First-principles data

| Formula | System | Theory | Remark | Result |
|---|---|---|---|---|
| c-diindium trioxide | Mo at the In position neighboring Al at the In position, charge +1, spin 1, on the In site with 6 O at a mean 2.18 Å and the In site with 6 O at a mean 2.19 Å, about C1 symmetry, nucleus: In with 6 O at 2.11 to 2.28 Å, 3.37 Å from the atom with the most spin | DD-PBE0 on HSE06 geometries | the isotropic part lacks core polarization | isotropic hyperfine coupling constant a_iso for ¹¹⁵In 70.9 MHz; ¹¹⁵In dipolar hyperfine coupling T (A∥ = A_iso + 2T) 1.14 MHz |
| reaction MoCp(CO)2(NO)* → MoCp(CO)2* + NO* on Mo(321) precovered with 1.8 (Cp) per nm² | 1.67 nm² of surface per periodic cell | rev-vdW-DF2 | this method missed its lab check on clean surfaces' barriers; the saddle has no imaginary mode on a rigid slab; the clean surface's value is doubtful | ΔETS relative to the clean surface (gas-phase reference for both) 1.13 eV |
| 4H-carborundum | Pt interstitial defect, 4H polytype, charge +1, spin 1/2, about C1 symmetry, nucleus: C with 4 Si at 1.88 to 1.90 Å, 2.99 Å from the atom with the most spin | r²SCAN on HSE06 geometries | - | local spin population from Voronoi analysis 0.036 electrons |
| Rh(100) slab, initially bare, with F surface coverage of 27.9 atoms per square nanometre | simulation cell with a 1.15 nm² cross-section parallel to the surface | r²SCAN+rVV10 | a rebuilt layer, which a real surface needn't reach; from a provisional projection; its electronic state is in doubt; r2SCAN+rVV10's magnetism here may be an artefact | avg. ICOHP (Rh–Rh back bonds, intact), before modification, surface Rh binding 1 added F -1.19 eV; post-modification mean ICOHP of surviving Rh-Rh back bonds at surface Rh bonded to 1 added F -1.22 eV |